r2SCAN+rVV10 run on single Ag adatom on 4H-SiC(0001), with one H on each top Si atom finished: distance to the nearest H atom (at its lowest site) = 2.26 Å, height above the clean surface's outermost atom (at its lowest site) = 1.44 Å, Bader charge (at its lowest site) = 0.00 e, magnitude of its Hirshfeld spin moment (at its lowest site) = 0.75 μB